DFT results

1. C2 adsorbed on Si-terminated hexagonal MoSi2(10-11): optB88-vdW//rev-vdW-DF2 (remark: the same calculation in rev-vdW-DF2 missed its lab check) ΔE_form (ref. CH4(g) and H2(g)) 3.72 eV
2. orthorhombic CuS2 (space group Pnnm): r2SCAN meta-GGA lattice parameter along the a axis 4.705 Å, b lattice parameter 5.8125 Å, unit cell dimension c 3.5901 Å
3. CuAl2-type Zr2Ni, r2SCAN lattice parameters and atomic positions: LAK ballistic conductance per unit area across the (001) plane 0.407 ×10¹⁵ S/m², ballistic conductance per unit area across the (100) plane 0.484 ×10¹⁵ S/m², ballistic conductance per unit area across the (110) plane 0.483 ×10¹⁵ S/m², ballistic conductance per unit area across the (101) plane 0.452 ×10¹⁵ S/m², ballistic conductance per unit area across the (111) plane 0.469 ×10¹⁵ S/m²
4. A15 Nb3Te, r2SCAN lattice parameters and atomic positions: LAK + Boltzmann transport with a constant relaxation time (remark: the same calculation in r2SCAN missed its lab check on Hall coefficients for a constant mean free path) normal Hall coefficient at 295 K (low field, negative for n-type conduction) -3.85 ×10⁻¹⁰ m³/C